{"compound": "SnCdS2 (tin cadmium sulfide)", "space_group": "#5", "method": "optB88-vdW", "volume [Å³/atom]": 26}
{"compound": "Pb4As2ClBr", "space_group": "#10", "method": "HSE12s", "volume [Å³/atom]": 30}